Calculated properties

Ti₄BN₂ in Cmcm, (001) surface plane
functional: r2SCAN meta-GGA
surface energy σ: 2.68 J/m2

BiSb3Se6 in P21/m, (001) surface
functional: r2SCAN+rVV10
surface energy σ: 0.22 J/m2